{"compound": "an O vacancy with added F near the interface of amorphous Al2O3 on amorphous SiO2", "system": "5.2 Å into the amorphous Al2O3 from interface 1", "method": "r2SCAN", "remark": "one site in one model; shallow levels aren't counted; includes a wider rearrangement of the stack", "thermodynamically stable charge state with E_F at the valence band maximum of amorphous Al₂O₃ [e]": 1, "q(E_F = E_CBM), a-Al₂O₃ [e]": -1}